Calculated properties

Calculations on Ru12LaB6 (space group R-3m, no. 166) with HSE yield a theoretical band gap of 0.00 eV.

With r²SCAN, we obtain for TlMg5Ag4 (space group P4/mmm, no. 123) (+3% biaxial strain parallel to (001)) a volume of 19.5 Å³ per atom.

With r²SCAN, we obtain for SnSrBaS4 (space group P2_1/m, no. 11) a mean electron mass of 0.53 electron masses.

With r²SCAN, we obtain for SrZn3Ga (space group I4mm) (+1.5% biaxial strain in the (110) plane, other dimensions held) a density of states within about 0.2 eV of the Fermi level of 0.429 states/eV per atom, an energy relative to the unstrained cell of 3.250 meV/atom and a mean in-plane stress, positive in tension of 1.936 GPa.